1. ZrTiS2Se2 (P-3m1): LDA (remark: doubtful) electronic density of states near the Fermi level (within about 0.2 eV) 0.251 states/eV per atom
2. NbW2Mo (Pm), at 6 GPa: GGA-PBE electronic density of states near the Fermi level (within about 0.2 eV) 0.424 states/eV per atom, average band velocity magnitude at E_F 7.596 10⁵ m/s
3. FePtNi4 (#156), +1% (0001) biaxial strain: r²SCAN electronic density of states near the Fermi level (within about 0.2 eV) 1.197 states/eV per atom, spin polarization near the Fermi level -75.11 %, largest on-site spin moment 2.887 Bohr magnetons
4. β-tin Ge: TPSS electronic density of states near the Fermi level (within about 0.2 eV) 0.395 states/eV per atom, average band velocity magnitude at E_F 13.59 10⁵ m/s
5. RuPdNi2Ge4 (Pm), +1.5% biaxial strain in the (001) plane, other dimensions held: r²SCAN electronic density of states near the Fermi level (within about 0.2 eV) 0.358 states/eV per atom, strain energy E_s 6.687 meV atom⁻¹, avg. in-plane stress (+ = tension) 4.942 GPa
6. B3N2P (P3m1): GGA-PBEsol electronic density of states near the Fermi level (within about 0.2 eV) 0.063 states/eV per atom
7. Mn3PtNi2Sb3 (#156), -1% (0001) biaxial strain: AM05 electronic density of states near the Fermi level (within about 0.2 eV) 0.245 states/eV per atom, spin polarization near the Fermi level 89.67 %, largest on-site spin moment 3.603 Bohr magnetons
8. TiTaSiGe (Pmmm), -1% biaxial strain in the (010) plane: GGA-PBE electronic density of states near the Fermi level (within about 0.2 eV) 0.467 states/eV per atom, strain energy E_s 3.886 meV atom⁻¹, avg. in-plane stress (+ = tension) -3.970 GPa
9. Fe2Co2N (#123), -0.8% (001) biaxial strain: r²SCAN electronic density of states near the Fermi level (within about 0.2 eV) 0.735 states/eV per atom, spin polarization near the Fermi level -71.16 %, largest on-site spin moment 2.730 Bohr magnetons
10. Fe2Mn (#139), -1.5% strain applied along the [110] axis: LAK electronic density of states near the Fermi level (within about 0.2 eV) 0.746 states/eV per atom, average band velocity magnitude at E_F 4.081 10⁵ m/s, spin polarization near the Fermi level -63.18 %, largest on-site spin moment 3.730 Bohr magnetons
11. CuTi (#221), in the CuZr lattice: revPBE (remark: doubtful) electronic density of states near the Fermi level (within about 0.2 eV) 0.862 states/eV per atom, spin polarization near the Fermi level 5.68 %
12. CoPtSi4 (#123): GGA-PBE electronic density of states near the Fermi level (within about 0.2 eV) 0.215 states/eV per atom
13. TaNbSe3 (#11), pressurized to 2 GPa: GGA-PBE electronic density of states near the Fermi level (within about 0.2 eV) 0.431 states/eV per atom
14. WVSe2Te2, two-dimensional crystal, uniaxial strain of +6% parallel to the shortest primitive vector, no Poisson relaxation: r2SCAN+rVV10 electronic density of states near the Fermi level (within about 0.2 eV) 0.507 states/eV per atom
15. PbSn (#22), ε_biax = +1% in the (100) plane, all other strains zero: GGA-PBEsol electronic density of states near the Fermi level (within about 0.2 eV) 0.553 states/eV per atom, strain energy E_s 2.018 meV atom⁻¹, avg. in-plane stress (+ = tension) 1.147 GPa
16. MnCoAgSn (F-43m): LDA electronic density of states near the Fermi level (within about 0.2 eV) 0.810 states/eV per atom, average band velocity magnitude at E_F 3.490 10⁵ m/s, spin polarization near the Fermi level -29.72 %, C11 151.3 GPa, C12 155.5 GPa, C44 48.15 GPa
17. CuS (#131): GGA-PBE electronic density of states near the Fermi level (within about 0.2 eV) 0.388 states/eV per atom, average band velocity magnitude at E_F 6.265 10⁵ m/s
18. Y2ZrNb (#25): GGA-PBE electronic density of states near the Fermi level (within about 0.2 eV) 1.181 states/eV per atom, average band velocity magnitude at E_F 2.546 10⁵ m/s
19. Ba2RuSnO6 (P4/mmm): GGA-PBEsol electronic density of states near the Fermi level (within about 0.2 eV) 0.430 states/eV per atom
20. In (#194): GGA-PBEsol electronic density of states near the Fermi level (within about 0.2 eV) 0.448 states/eV per atom
21. GeSb2SeTe3 (R3m), +1.6% biaxial strain in the (0001) plane, other dimensions held: GGA-PBE (remark: doubtful) electronic density of states near the Fermi level (within about 0.2 eV) 0.251 states/eV per atom
22. PtPdSi2 (#31), -3% strain applied along the [100] axis: GGA-PBE electronic density of states near the Fermi level (within about 0.2 eV) 0.290 states/eV per atom, strain energy E_s 3.926 meV atom⁻¹, uniaxial stress σ (positive in tension) -2.752 GPa
23. Sr2TiTaO6 (#123): GGA-PBEsol electronic density of states near the Fermi level (within about 0.2 eV) 0.214 states/eV per atom
24. V2InC (#194): revPBE electronic density of states near the Fermi level (within about 0.2 eV) 0.667 states/eV per atom